Simulation summary

DFT-r2SCAN run on amorphous Ga-Zn oxide (Ga:Zn = 1:2), O atom (bonded to 2 Ga and 2 Zn; 3.29 Å from the defect) at an O vacancy holding one H (charge +1; as H on metal; the missing O was bonded to 2 Ga and 1 Zn; nearest metals Zn at 1.9 Å, Ga at 2.0 Å, Ga at 2.4 Å, Zn at 3.2 Å and Ga at 3.3 Å) (remark: such values missed their lab check; a learned potential made the glass; the sign means little, as η is near 1) finished: ¹⁷O QCC (C_Q) = 1.91 MHz, electric field gradient asymmetry parameter = 0.95
HSE06 on r2SCAN geometries run on amorphous GaZnO_x (Ga/Zn = 1/1), O atom (bonded to 2 Ga and 1 Zn; 3.01 Å from the defect) at interstitial H (charge -1; as a hydroxyl; nearest metals Zn at 2.6 Å, Ga at 2.6 Å, Zn at 2.7 Å, Zn at 2.8 Å and Ga at 2.9 Å) (remark: such values missed their lab check; a learned potential made the glass; metals trap two of the electrons) finished: ¹⁷O QCC (C_Q) = 5.36 MHz
DFT-r2SCAN run on amorphous In-Zn oxide (In:Zn = 1:2), O atom (bonded to 4 Zn; 3.85 Å from the defect) at interstitial H (charge -1; as H on metal; nearest metals Zn at 1.8 Å, In at 2.0 Å, Zn at 2.8 Å, Zn at 3.0 Å and In at 3.0 Å) (remark: such values missed their lab check; a learned potential made the glass; usually not the lowest form at this charge; the sign means little, as η is near 1) finished: ¹⁷O QCC (C_Q) = 1.97 MHz, electric field gradient asymmetry parameter = 0.96
HSE06 on r2SCAN geometries run on amorphous GaZnO_x (Ga/Zn = 5/1), O atom (bonded to 3 Ga; 2.84 Å from the defect) at an O vacancy (charge +2; the missing O was bonded to 2 Ga and 1 Zn; nearest metals Ga at 2.1 Å, Ga at 2.5 Å, Zn at 2.6 Å, Ga at 2.9 Å and Ga at 3.3 Å) (remark: such values missed their lab check; a learned potential made the glass; includes a lasting rearrangement of the glass) finished: ¹⁷O QCC (C_Q) = 6.62 MHz
HSE06 on r2SCAN geometries run on amorphous InGaO_x (In/Ga = 1/5), O atom (bonded to 1 In and 2 Ga; 3.26 Å from the defect) at an O vacancy holding two H (charge +2; as one H on metal and a hydroxyl; the missing O was bonded to 1 In and 2 Ga; nearest metals Ga at 1.8 Å, Ga at 1.9 Å, In at 2.5 Å, Ga at 3.2 Å and Ga at 3.6 Å) (remark: such values missed their lab check; a learned potential made the glass; the sign means little, as η is near 1) finished: ¹⁷O QCC (C_Q) = 4.26 MHz
HSE06 on r2SCAN geometries run on amorphous mixed oxide of indium, gallium and zinc in the atomic proportions 1:4:1, O atom (bonded to 2 Ga; to 3 Ga without the defect; 1.58 Å from the defect) at interstitial H (charge +1; as a hydroxyl; nearest metals Ga at 2.3 Å, Zn at 2.4 Å, Zn at 2.4 Å, Ga at 2.7 Å and Ga at 3.0 Å) (remark: such values missed their lab check; a learned potential made the glass; the sign means little, as η is near 1) finished: ¹⁷O QCC (C_Q) = 4.23 MHz
DFT-r2SCAN run on amorphous mixed oxide of indium, gallium and zinc in the atomic proportions 2:1:3, O atom (bonded to 2 In and 3 Zn; to 1 In and 3 Zn without the defect; 3.71 Å from the defect) at an O vacancy holding one H (charge -1; as H on metal; the missing O was bonded to 1 Ga and 3 Zn; nearest metals Ga at 1.8 Å, Zn at 1.9 Å, Zn at 2.5 Å, Zn at 2.9 Å and Zn at 3.3 Å) (remark: such values missed their lab check; a learned potential made the glass; it may ionize in a larger cell; metals trap two of the electrons, and in HSE06 such forms are almost never as stable as charge +1) finished: ¹⁷O QCC (C_Q) = 1.39 MHz, electric field gradient asymmetry parameter = 0.59
DFT-r2SCAN run on amorphous GaZnO_x (Ga/Zn = 2/1), O atom (bonded to 2 Ga and 1 Zn; 3.99 Å from the defect) at an O vacancy with one H 3.5 Å away (charge -1; as H on metal; the missing O was bonded to 2 Ga and 1 Zn; the metals nearest to the vacant site are Ga at 1.3 Å, Ga at 1.8 Å, Zn at 2.1 Å, Ga at 3.2 Å and Ga at 3.5 Å) (remark: such values missed their lab check; a learned potential made the glass; metals trap two of the electrons) finished: ¹⁷O QCC (C_Q) = 5.01 MHz, electric field gradient asymmetry parameter = 0.89
LAK on r2SCAN geometries run on amorphous mixed oxide of indium, gallium and zinc in the atomic proportions 5:1:3, O atom (bonded to 4 In; 2.97 Å from the defect) at an O vacancy holding one H (charge -1; as H on metal; the missing O was bonded to 3 In and 1 Zn; nearest metals In at 1.6 Å, In at 2.0 Å, Zn at 2.1 Å, In at 2.7 Å and In at 3.4 Å) (remark: such values missed their lab check; a learned potential made the glass; it may ionize in a larger cell; metals trap two of the electrons, and in HSE06 such forms are almost never as stable as charge +1) finished: ¹⁷O QCC (C_Q) = 2.71 MHz
DFT-r2SCAN run on amorphous In-Ga oxide (In:Ga = 2:1), O atom (bonded to 2 In and 1 Ga; to 3 In and 1 Ga without the defect; 2.19 Å from the defect) at interstitial H (charge -1; as a hydroxyl; nearest metals In at 2.6 Å, In at 2.6 Å, Ga at 2.8 Å, Ga at 2.9 Å and In at 2.9 Å) (remark: such values missed their lab check; a learned potential made the glass; it may ionize in a larger cell; metals trap two of the electrons, and in HSE06 such forms are almost never as stable as charge +1; includes a lasting rearrangement of the glass) finished: ¹⁷O QCC (C_Q) = 4.36 MHz, electric field gradient asymmetry parameter = 0.59
LAK on r2SCAN geometries run on amorphous InGaO_x (In/Ga = 1/2), O atom (bonded to 2 In and 1 Ga at 1.82 to 2.10 Å), defect-free, melt-quenched sample 8 (remark: such values missed their lab check; a learned potential made the glass) finished: ¹⁷O QCC (C_Q) = 5.37 MHz
HSE06 on r2SCAN geometries run on amorphous InZnO_x (In/Zn = 2/1), O atom (bonded to 3 In and 2 Zn; to 3 In and 1 Zn without the defect; 2.77 Å from the defect) at an O vacancy holding two H (charge +2; as one H on metal and a hydroxyl; the missing O was bonded to 2 In and 2 Zn; nearest metals Zn at 2.2 Å, In at 2.2 Å, Zn at 2.3 Å, In at 2.6 Å and In at 2.9 Å) (remark: such values missed their lab check; a learned potential made the glass; includes a lasting rearrangement of the glass) finished: ¹⁷O QCC (C_Q) = -1.37 MHz
HSE06 on r2SCAN geometries run on amorphous In-Ga-Zn oxide (In:Ga:Zn = 2:3:1), O atom (bonded to 1 In, 2 Ga and 1 Zn; 3.43 Å from the defect) at interstitial H (charge +1; as a hydroxyl; nearest metals Zn at 2.5 Å, Ga at 2.6 Å, In at 2.6 Å, In at 2.7 Å and In at 2.7 Å) (remark: such values missed their lab check; a learned potential made the glass) finished: ¹⁷O QCC (C_Q) = 2.72 MHz
DFT-r2SCAN run on amorphous In-Ga-Zn oxide (In:Ga:Zn = 1:1:2), O atom (bonded to 3 In and 1 Zn; 2.69 Å from the defect) at interstitial H (charge -1; as H on metal; nearest metals Ga at 1.7 Å, In at 1.9 Å, Zn at 2.8 Å, Zn at 2.9 Å and Zn at 3.2 Å) (remark: such values missed their lab check; a learned potential made the glass; usually not the lowest form at this charge) finished: ¹⁷O QCC (C_Q) = -2.35 MHz, electric field gradient asymmetry parameter = 0.77
DFT-r2SCAN run on amorphous InGaO_x (In/Ga = 3/1), O atom (bonded to 2 In and 1 Ga; 3.00 Å from the defect) at an O vacancy with one H 2.3 Å away (charge -1; as H on metal; the missing O was bonded to 4 In; the metals nearest to the vacant site are Ga at 1.6 Å, In at 2.2 Å, In at 2.3 Å, In at 2.6 Å and In at 3.7 Å) (remark: such values missed their lab check; a learned potential made the glass; it may ionize in a larger cell; metals trap two of the electrons, and in HSE06 such forms are almost never as stable as charge +1) finished: ¹⁷O QCC (C_Q) = 3.90 MHz, electric field gradient asymmetry parameter = 0.40
LAK on r2SCAN geometries run on amorphous mixed oxide of indium, gallium and zinc in the atomic proportions 3:2:1, O atom (bonded to 1 In and 2 Ga; 2.73 Å from the defect) at an O vacancy holding two H (charge +2; as one H on metal and a hydroxyl; the missing O was bonded to 2 In and 2 Ga; nearest metals Ga at 1.7 Å, In at 2.3 Å, In at 2.4 Å, Ga at 2.6 Å and In at 3.5 Å) (remark: such values missed their lab check; a learned potential made the glass) finished: ¹⁷O QCC (C_Q) = 4.01 MHz
r2SCAN with semicore states run on amorphous In-Zn oxide (In:Zn = 5:1), O atom (bonded to 3 In and 1 Zn at 1.92 to 2.20 Å), defect-free, quenched sample 6 (remark: such values missed their lab check; a learned potential made the glass) finished: ¹⁷O QCC (C_Q) = 2.11 MHz
HSE06 on r2SCAN geometries run on amorphous GaZnO_x (Ga/Zn = 1/5), O atom (bonded to 1 Ga and 3 Zn; 3.64 Å from the defect) at interstitial H (charge -1; as H on metal; nearest metals Zn at 1.6 Å, Zn at 1.6 Å, Zn at 2.8 Å, Zn at 2.9 Å and Zn at 3.2 Å) (remark: such values missed their lab check; a learned potential made the glass; usually not the lowest form at this charge; includes a lasting rearrangement of the glass) finished: ¹⁷O QCC (C_Q) = 3.52 MHz
LAK on r2SCAN geometries run on amorphous mixed oxide of indium, gallium and zinc in the atomic proportions 1:3:6, O atom (bonded to 2 Ga and 1 Zn at 1.85 to 1.96 Å), defect-free, melt-quenched sample 8 (remark: such values missed their lab check; a learned potential made the glass) finished: ¹⁷O QCC (C_Q) = 4.61 MHz
HSE06 on r2SCAN geometries run on amorphous mixed oxide of indium, gallium and zinc in the atomic proportions 1:3:2, O atom (bonded to 1 In, 1 Ga and 1 Zn; 3.35 Å from the defect) at interstitial H (charge -1; as H on metal; nearest metals Ga at 1.8 Å, In at 1.9 Å, Ga at 3.1 Å, Ga at 3.3 Å and Ga at 3.3 Å) (remark: such values missed their lab check; a learned potential made the glass; usually not the lowest form at this charge; includes a lasting rearrangement of the glass) finished: ¹⁷O QCC (C_Q) = 4.96 MHz